Crystal & Case & Functional & Remark & Infrared intensity per cell for polarization perpendicular to the surface [km/mol] \\
\hline
low-cristobalite SiO$_{2}$(101) (single-silanol coverage: 4.9 nm⁻²) & band of the umbrella of SiH3 bonded to O (one mode per cell) at the reacting site after the step O-H* + SiH3(NiPr2) → O-SiH3* + HNiPr2, supercell cross-section 1.6 nm² & rev-vdW-DF2 & not checked against measurements; another conformer than in r2SCAN+rVV10; the product may have lower forms & 210 \\